DFT results

We ran r2SCAN on ZnZr (Pnma, No. 62) and found that its Zr 4d partial density of states at the Fermi level per eV per Zr atom is 0.87 and its Zn 3d partial density of states at the Fermi level per eV per Zn atom is 0.018. When MnNb$_{2}$V$_{3}$ (R$\bar{3}$m, No. 166) is calculated with r2SCAN, the Nb 4d partial density of states at the Fermi level per eV per Nb atom is 0.28, the V 3d partial density of states at the Fermi level per eV per V atom is 0.45 and the Mn 3d partial density of states at the Fermi level per eV per Mn atom is 0.39. We ran r2SCAN on Y3Pd4Al2 (C2/m) and found that its Y 4d partial density of states at the Fermi level per eV per Y atom is 0.73, its Pd 4d partial density of states at the Fermi level per eV per Pd atom is 0.17 and its Al 3p partial density of states at the Fermi level per eV per Al atom is 0.56. When Ru$_{2}$Sc$_{3}$ (I4/mmm, No. 139) is calculated with r2SCAN, the Sc 3d partial density of states at the Fermi level per eV per Sc atom is 0.46 and the Ru 4d partial density of states at the Fermi level per eV per Ru atom is 0.20. We ran r2SCAN on TiWRh6 (P-6m2) and found that its Ti 3d partial density of states at the Fermi level per eV per Ti atom is 0.42, its W 5d partial density of states at the Fermi level per eV per W atom is 0.42 and its Rh 4d partial density of states at the Fermi level per eV per Rh atom is 0.60. We ran r2SCAN on InRhSm (P$\bar{6}$2m, No. 189) and found that its Sm 5d partial density of states at the Fermi level per eV per Sm atom is 0.68, its Rh 4d partial density of states at the Fermi level per eV per Rh atom is 0.48, its In 5s partial density of states at the Fermi level per eV per In atom is 0.039 and its In 5p partial density of states at the Fermi level per eV per In atom is 0.61. When Al$_{2}$LaZn$_{9}$ (I4$_{1}$/amd, No. 141) is calculated with r2SCAN, the La 5d partial density of states at the Fermi level per eV per La atom is 0.41, the La 4f partial density of states at the Fermi level per eV per La atom is 0.14, the Zn 3d partial density of states at the Fermi level per eV per Zn atom is 0.007 and the Al 3p partial density of states at the Fermi level per eV per Al atom is 0.20. When Pt4AuSe8 (F-43m) is calculated with r2SCAN, the Pt 5d partial density of states at the Fermi level per eV per Pt atom is 0.45, the Au 5d partial density of states at the Fermi level per eV per Au atom is 0.064 and the Se 4p partial density of states at the Fermi level per eV per Se atom is 0.37. We ran r2SCAN on ScCoCuGa (F-43m) and found that its Sc 3d partial density of states at the Fermi level per eV per Sc atom is 0.64, its Co 3d partial density of states at the Fermi level per eV per Co atom is 0.38, its Cu 3d partial density of states at the Fermi level per eV per Cu atom is 0.13, its Ga 4s partial density of states at the Fermi level per eV per Ga atom is 0.017 and its Ga 4p partial density of states at the Fermi level per eV per Ga atom is 0.33. When BeNbPt$_{2}$ (P4/mmm, No. 123) is calculated with r2SCAN, the Nb 4d partial density of states at the Fermi level per eV per Nb atom is 0.82 and the Pt 5d partial density of states at the Fermi level per eV per Pt atom is 0.27. We ran r2SCAN on HfO$_{6}$RhSr$_{2}$ (Fm$\bar{3}$m, No. 225) and found that its Sr 4d partial density of states at the Fermi level per eV per Sr atom is 0.046, its Rh 4d partial density of states at the Fermi level per eV per Rh atom is 1.79, its Hf 5d partial density of states at the Fermi level per eV per Hf atom is 0.023 and its O 2p partial density of states at the Fermi level per eV per O atom is 0.22. We ran r2SCAN on MnSiSm (P4/nmm, No. 129) and found that its Sm 5d partial density of states at the Fermi level per eV per Sm atom is 0.32, its Mn 3d partial density of states at the Fermi level per eV per Mn atom is 0.32 and its Si 3p partial density of states at the Fermi level per eV per Si atom is 0.081. We ran r2SCAN on YMg2Zn (Cmcm) and found that its Y 4d partial density of states at the Fermi level per eV per Y atom is 0.97 and its Zn 3d partial density of states at the Fermi level per eV per Zn atom is 0.005. When BaCaNiZn (R3m, No. 160) is calculated with r2SCAN+rVV10, the Ba 5d partial density of states at the Fermi level per eV per Ba atom is 0.73, the Ca 3d partial density of states at the Fermi level per eV per Ca atom is 0.43, the Ni 3d partial density of states at the Fermi level per eV per Ni atom is 0.32 and the Zn 3d partial density of states at the Fermi level per eV per Zn atom is 0.007. We ran r2SCAN+rVV10 on P$_{2}$Se$_{3}$Sn$_{6}$Te (C2/m, No. 12) and found that its Sn 5s partial density of states at the Fermi level per eV per Sn atom is 0.19, its Sn 5p partial density of states at the Fermi level per eV per Sn atom is 0.18, its P 3p partial density of states at the Fermi level per eV per P atom is 0.36, its Te 5s partial density of states at the Fermi level per eV per Te atom is 0.021, its Te 5p partial density of states at the Fermi level per eV per Te atom is 0.31 and its Se 4p partial density of states at the Fermi level per eV per Se atom is 0.34. We ran r2SCAN on CuMnNi$_{3}$ (C2, No. 5) and found that its Mn 3d partial density of states at the Fermi level per eV per Mn atom is 0.30, its Ni 3d partial density of states at the Fermi level per eV per Ni atom is 1.01 and its Cu 3d partial density of states at the Fermi level per eV per Cu atom is 0.15.